Simulation summary

Q: What does r2SCAN+rVV10 on rescaled rev-vdW-DF2 geometries give for Pd in place of one Mo atom 4.0 Å below the stepped Mo(321) surface (remark: the same calculation in rev-vdW-DF2 missed its lab check on pure metals)?
A: The reaction energy ΔE for host + Pd(s) → Pd-substituted host + Mo(s) is 0.91 eV.

Q: What does RPBE on rescaled rev-vdW-DF2 geometries give for Pd in place of one Ni atom 2.1 Å below the Al/Ni-terminated NiAl(110) surface (remark: the same calculation in rev-vdW-DF2 missed its lab check on pure metals)?
A: The Pd-for-Ni substitutional energy E$_{subst}$ (reference states: pure solid Pd, pure ferromagnetic solid Ni) is -0.26 eV and the ΔE$_{seg}$ (this site minus the equivalent site at 4.2 Å depth) is -0.06 eV.

Task: estimate the RPBE on rescaled rev-vdW-DF2 geometries result for Al/Ru-terminated RuAl(110) with one Ru atom in the outermost plane replaced by Hf (remark: the same calculation in rev-vdW-DF2 missed its lab check on pure metals).
Answer: reaction energy ΔE for host + Hf(s) → Hf-substituted host + Ru(s) -0.55 eV and ΔE$_{seg}$ (this site minus the equivalent site at 4.2 Å depth) -0.77 eV

Q: What does rev-vdW-DF2 give for W in place of one Si atom 0.5 Å below the Si/Ti-terminated C54-TiSi2(131) surface (axes a < b < c) (remark: this method missed its lab check on pure metals)?
A: The reaction energy ΔE for host + W(s) → W-substituted host + Si(s) is 1.24 eV and the ΔE$_{seg}$ (this site minus the equivalent site at 4.6 Å depth) is -0.75 eV.